First-principles data

Task: estimate the r2SCAN meta-GGA result for LiScGeO4 [Pnma].
Answer: volume 11.3 Å³ per atom